We ran DFT-PBEsol on a substitutional La impurity at the Gd site (La_{Gd}) in pyrochlore gadolinium titanate (1 in 8) and found that its substitutional energy is 0.12 eV.
We ran DFT-r2SCAN on Sn substituting for In (next to 4 As) in In5As3S3 in Pm (1 in 15) (remark: doubtful) and found that its substitutional energy is 1.28 eV.
We ran rev-vdW-DF2 on a substitutional N impurity at the S site (N_{S}) in MoSTe in P6_3mc (1 in 8) and found that its substitutional energy is 1.78 eV.
When a substitutional O impurity at the F site (O_{F}) (site 1 of 2) in CdBa2Se2F2 in P-4m2 (1 in 8) is calculated with mBEEF (remark: doubtful: it includes the strain energy of another functional's geometry), the substitutional energy is 3.40 eV.